Calculated properties

crystal  symmetry  system  functional  remark  result
Heusler MnCo2Sb  Fm-3m  (110) surface, 8.4 Å film  DFT-PBEsol  -  electronic DOS in a window of about ±0.2 eV centered on the Fermi energy 0.577 states/eV per atom; spin polarization P close to the Fermi level 23.48 %; maximum site-projected spin moment 3.605 Bohr magnetons
B1 PbTe(001)  -  16.4 Å thick  DFT-r2SCAN  doubtful: it includes the strain energy of another functional's geometry  surface energy γ 0.2 J/m^2
CoCuAl2  P4/mmm  Cd substituting for Al, 1 in 16  DFT-r2SCAN  doubtful: it includes the strain energy of another functional's geometry  substitution energy 1.1 eV
CrGaS₂Br₂  Pmm2, orthorhombic  ultrathin sheet, 1L nanosheet  DFT (LDA)  -  net magnetization 0.5 μB per atom